{"formula": "La₄SnBiN", "sg": "#63", "case": "119Sn Mössbauer spectroscopy", "xc": "r2SCAN+rVV10", "isomeric shift of Sn referred to CaSnO₃ or SnO₂ [mm/s]": 1.82, "Sn quadrupole splitting [mm/s]": 0.34, "EFG V_zz (Sn) [×10²¹ V/m²]": -3.83, "EFG asymmetry parameter η at the Sn site": 0.68}
{"formula": "TiCuSn", "sg": "P63/mmc", "case": "119Sn Mössbauer spectrum", "xc": "r²SCAN", "isomeric shift of Sn referred to CaSnO₃ or SnO₂ [mm/s]": 1.54, "Sn quadrupole splitting [mm/s]": -0.88, "EFG V_zz (Sn) [×10²¹ V/m²]": 10.7, "EFG asymmetry parameter η at the Sn site": 0.01}
{"formula": "Hg₂SnCl₆", "sg": "#15", "case": "119Sn Mössbauer spectroscopy", "xc": "r2SCAN+rVV10", "isomeric shift of Sn referred to CaSnO₃ or SnO₂ [mm/s]": 3.93, "Sn quadrupole splitting [mm/s]": 0.81, "EFG V_zz (Sn) [×10²¹ V/m²]": -9.78, "EFG asymmetry parameter η at the Sn site": 0.14}
{"formula": "Cu2BeSnS4", "sg": "I-42m", "case": "119Sn Mössbauer spectrum", "xc": "r²SCAN", "isomeric shift of Sn referred to CaSnO₃ or SnO₂ [mm/s]": 1.63, "Sn quadrupole splitting [mm/s]": -0.49, "EFG V_zz (Sn) [×10²¹ V/m²]": 5.89, "EFG asymmetry parameter η at the Sn site": 0.00}
{"formula": "CsAgSnBr6", "sg": "P312", "case": "119Sn Mössbauer spectrum", "xc": "r2SCAN+rVV10", "isomeric shift of Sn referred to CaSnO₃ or SnO₂ [mm/s]": 1.07, "Sn quadrupole splitting [mm/s]": 0.02, "EFG V_zz (Sn) [×10²¹ V/m²]": -0.29, "EFG asymmetry parameter η at the Sn site": 0.00}
{"formula": "BaSnSiSe₄", "sg": "#11", "case": "119Sn Mössbauer spectroscopy", "xc": "r2SCAN+rVV10", "isomeric shift of Sn referred to CaSnO₃ or SnO₂ [mm/s]": 3.85, "Sn quadrupole splitting [mm/s]": -0.89, "EFG V_zz (Sn) [×10²¹ V/m²]": 9.97, "EFG asymmetry parameter η at the Sn site": 0.70}
{"formula": "SrPdSn", "sg": "#14", "case": "119Sn Mössbauer spectroscopy", "xc": "r²SCAN", "isomeric shift of Sn referred to CaSnO₃ or SnO₂ [mm/s]": 1.87, "Sn quadrupole splitting [mm/s]": 1.34, "EFG V_zz (Sn) [×10²¹ V/m²]": -14.1, "EFG asymmetry parameter η at the Sn site": 0.96}
{"formula": "InGa₄Sn₂", "sg": "#15", "case": "119Sn Mössbauer spectroscopy", "xc": "r²SCAN", "isomeric shift of Sn referred to CaSnO₃ or SnO₂ [mm/s]": 2.25, "Sn quadrupole splitting [mm/s]": -1.28, "EFG V_zz (Sn) [×10²¹ V/m²]": 14.0, "EFG asymmetry parameter η at the Sn site": 0.81}
{"formula": "Fe₃Rh₄Sn", "sg": "#123", "case": "119Sn Mössbauer spectroscopy", "xc": "r²SCAN", "isomeric shift of Sn referred to CaSnO₃ or SnO₂ [mm/s]": 1.29, "Sn quadrupole splitting [mm/s]": 0.21, "EFG V_zz (Sn) [×10²¹ V/m²]": -2.48, "EFG asymmetry parameter η at the Sn site": 0.00}
{"formula": "BaZnSnF6", "sg": "P3", "case": "119Sn Mössbauer spectrum", "xc": "r²SCAN", "isomeric shift of Sn referred to CaSnO₃ or SnO₂ [mm/s]": 3.94, "Sn quadrupole splitting [mm/s]": 1.31, "EFG V_zz (Sn) [×10²¹ V/m²]": -15.8, "EFG asymmetry parameter η at the Sn site": 0.00}
{"formula": "LiPaSnS₄", "sg": "#74", "case": "119Sn Mössbauer spectroscopy", "xc": "r2SCAN+rVV10", "isomeric shift of Sn referred to CaSnO₃ or SnO₂ [mm/s]": 3.89, "Sn quadrupole splitting [mm/s]": -0.17, "EFG V_zz (Sn) [×10²¹ V/m²]": 2.00, "EFG asymmetry parameter η at the Sn site": 0.11}
{"formula": "Fe₄SnSb₁₂", "sg": "#204", "case": "119Sn Mössbauer spectroscopy", "xc": "r²SCAN", "isomeric shift of Sn referred to CaSnO₃ or SnO₂ [mm/s]": 3.37, "Sn quadrupole splitting [mm/s]": 0.00}